Calculated properties

AM05 run on GaZr3N in Cmcm, no. 63, ε_[001] = -1%, uniaxial finished: calculated bandgap = 0.00 eV